We ran r²SCAN on ZrPtZn11 (C2/m) and found that its ⟨q_Bader⟩(Zr) is 1.49 e, its ⟨q_Bader⟩(Pt) is -1.30 e and its ⟨q_Bader⟩(Zn) is -0.02 e.